Simulation summary

orthorhombic ZnCd2O3 [No. 44] by HSE06 => calculated energy gap 1.3 eV